First-principles data

* diamond-cubic silicon, diffusion of interstitial Cr, charge state +1, unpaired electrons: 5: HSE06 energy barrier for three-dimensional migration 0.75 eV
* CuGeNd₃S₇(11-20) surface in No. 173, top layer Nd, then NdS, from the bulk band edges: r2SCAN (remark: 4f levels left out) electron affinity 2.29 eV
* PtO$_{2}$N$_{2}$ in R$\bar{3}$m, V$_{N}$: DD-RSH-CAM E(+1/0) - E$_{VBM}$ 0.96 eV, E$_{CBM}$ - E(+1/0) 3.79 eV
* YAsS in Pnma, (010) facet, terminated by YAsS over YAsS: r2SCAN surface energy σ 1.01 J/m²
* CrIn$_{3}$F$_{6}$ in R$\bar{3}$, (12$\bar{3}$2) facet, terminated by In over F (out of InF$_{2}$), F, InF (out of InF$_{2}$), 2 F and F, from the bulk band edges: r2SCAN+U electron affinity 3.59 eV
* ZnCu$_{2}$SiSe$_{2}$S$_{2}$ in C2, P$_{Si}$: r2SCAN with HSE06 band edges E(+1/0) - E$_{VBM}$ 1.19 eV, E$_{CBM}$ - E(+1/0) 0.86 eV, E(0/-1) - E$_{VBM}$ 1.46 eV, E$_{CBM}$ - E(0/-1) 0.59 eV
* Y6Ni20P13 in P-6, (21-30) surface, ending in YNiP over NiP and P: r2SCAN WF 4.26 eV
* YSc2In3Se6 in C2/m, (001) surface, ending in half a plane of In over 3 Se, from the bulk band edges: r2SCAN+rVV10 electron affinity 3.26 eV
* ordered W$_{0.5}$Mo$_{0.5}$S$_{2}$ in P$\bar{3}$m1, V$_{Mo}$: r2SCAN+rVV10 with HSE06 band edges N$_{unpaired}$ (q = 0) 0.00, N$_{unpaired}$ (q = -1) 1, N$_{unpaired}$ (q = -2) 0.00
* Fe$_{3}$Mn in P6$_{3}$/mmc, neutral V$_{Mn}$, Mn-rich: r2SCAN (remark: Another defect let the crystal relax to a form that is 8 meV per atom lower, so the crystal may be unstable, though in a metal so small a gain may come from the sampling of k-points) defect formation enthalpy ΔH$_{f}$ 1.78 eV
* RhSr$_{2}$SbO$_{6}$ in P2$_{1}$/c, V$_{Rh}$: r2SCAN with HSE06 band edges (remark: further charges may be stable) N$_{unpaired}$ (q = -2) 1, N$_{unpaired}$ (q = -3) 0.00
* Na2CaP2S6·8H2O in C2/c, O vacancy, site 8f at 0.18 0.17 0.82, in equilibrium with the phases into which the crystal would decompose: r2SCAN+rVV10 with HSE06 band edges (remark: further charges may be stable) defect formation energy at mid-gap 0.43 eV
* cubic indium oxide, (O$_{i}$ + W$_{In}$) complex: PBE0 E(+3/+1) - E$_{VBM}$ 1.50 eV
* alpha-arsenic telluride in C2/m, (001) facet, terminated by As over Te: r2SCAN+rVV10 E$_{CBM}$ − E$_{SS}$ (lowest unoccupied surface state) 0.14 eV, isotropic surface stress f (tensile positive) 0.1 N/m
* Sr5SeS4 in C2/m, S vacancy, site 4i at 0.4 0 0.1: HSE06 (remark: further charges may be stable) E(+2/+1) - E$_{VBM}$ 1.61 eV, E$_{CBM}$ - E(+2/+1) 1.69 eV, E(+1/0) - E$_{VBM}$ 2.74 eV, E$_{CBM}$ - E(+1/0) 0.55 eV
* AlGaN (Al content 63.3%) in P6$_{3}$mc, chemically disordered alloy: r2SCAN mean nearest-neighbour Al–N distance 1.89 Å, mean nearest-neighbour Ga–N distance 1.94 Å
* spinel magnesium scandium selenide in Fd$\bar{3}$m, small electron polaron: r2SCAN (remark: no self-trapped carrier was found) trapping energy 0.00 eV
* KCuZrSe3 in Cmcm, N on Se's site, site 8f at 0 0.38 0.55: DD-RSH-CAM E(0/-1) - E$_{VBM}$ 0.00 eV, E$_{CBM}$ - E(0/-1) 1.26 eV
* aluminum thiophosphate in P222, (001) facet, terminated by 2 S over AlP and 2 S, from the bulk band edges: HSE06 ionization energy 6.81 eV
* orthorhombic dimolybdenum carbide, migration of the Mo vacancy, path: the easiest: r2SCAN on a learned potential's paths E$_{m}$ 2.39 eV
* Ca$_{5}$BaTe$_{6}$ in C2/m, N$_{Te}$, lattice site 8j, frac. coords. 0.24 0.33 0.74, grown under conditions where the defect forms most readily: r2SCAN+rVV10 with HSE06 band edges (remark: further charges may be stable) charge-state +2 formation energy (E$_{F}$ at the VB maximum) 2.12 eV, charge-state +1 formation energy (E$_{F}$ at the VB maximum) 2.36 eV, charge-state -1 formation energy (E$_{F}$ at the VB maximum) 3.28 eV
* ordered In$_{0.75}$Ga$_{0.25}$Sb in I$\bar{4}$2m, (101) facet, terminated by a half layer of In over Sb, from the bulk band edges: HSE06 ionization energy 4.61 eV
* CdCuAgGeSe$_{4}$ in I$\bar{4}$, Nd$_{Cd}$, under the most favorable growth conditions for the defect: r2SCAN+rVV10 with HSE06 band edges defect formation energy at mid-gap 1.28 eV
* 2H-aluminum nitride, (N$_{i}$ + B$_{Al}$) complex: HSE06 (remark: the host may rearrange around B_Al–N_i(-3); B_Al–N_i(-3) may not be converged) pairing energy (Fermi level at the conduction band minimum, energy released on pairing) 1.51 eV
* Sr3P14 in P21/c, S on P's site, site 4e at 0.43 0.55 0.82: r2SCAN with HSE06 band edges (remark: further charges may be stable) ZPL energy for hole capture by the 0 charge state 1.51 eV, lattice reorganization energy λ (h⁺ capture, initial q = 0) 0.70 eV, mean phonon energy ħω for hole capture at q = 0 16 meV, Huang–Rhys factor (lower bound) for hole capture in the 0 charge state 43.6, classical nonradiative hole-trapping barrier (defect charge 0 before capture) 0.24 eV, free-to-bound emission peak (radiative hole capture, initial q = 0) 0.81 eV
* Nb$_{0.5}$Ta$_{0.5}$S$_{2}$ in P6$_{3}$/mmc, chemically disordered alloy: r2SCAN+rVV10 ΔH$_{mix}$ -4.1 meV atom⁻¹, mixing enthalpy interaction parameter -0.049 eV per shared site, net spin moment m$_{s}$ 0.00 μB/atom, crystal density 5.69 g/cm^3, V/V$_{Vegard}$ − 1 0.2 %
* FeCs$_{5}$O$_{4}$ in P2$_{1}$/c, (100) facet, terminated by Cs over O and Cs: r2SCAN+U+rVV10 (remark: The ionisation energy lies outside the usual range, so it may be wrong) surface energy σ 0.30 J/m²
* barium molybdate in P2$_{1}$/m, V$_{O}$, 2e site, x = 0.8, y = 0.25, z = 0.79, in the growth limit that most favours the defect: r2SCAN with HSE06 band edges (remark: further charges may be stable) charge-state +2 formation energy (E$_{F}$ at the VB maximum) -5.55 eV, charge-state +1 formation energy (E$_{F}$ at the VB maximum) -2.67 eV, charge-state 0 formation energy (E$_{F}$ at the VB maximum) 2.35 eV
* cuprite cuprous oxide, (V$_{O}$ + Zn$_{Cu}$) complex: HSE06 net spin moment at charge +1 0 μ_B, net spin moment at charge 0 1 μ_B, net spin moment at charge -1 0 μ_B
* LaYCuSi3 in Fmmm, (010) surface, ending in half a plane of LaY over CuSi3: r2SCAN isotropic surface stress f (tensile positive) 0.4 N/m
* Chevrel-phase Mo$_{6}$TlS$_{8}$, (10$\bar{1}$1) facet, terminated by a half layer of Tl over S: r2SCAN surface relaxation Δz of the outer Tl atoms (relative to the slab center, outward positive) -0.07 Å
* AgCuAl2O4 in P-6m2, (10-10) surface, ending in CuO2 over 2 Al and, on the other side, ending in AgO2 over 2 Al: r2SCAN mean surface excess energy per unit area 1.09 J/m², occupied surface-state energy relative to the VBM 0.39 eV, azimuthally averaged mean surface stress (tensile > 0) 2.0 N/m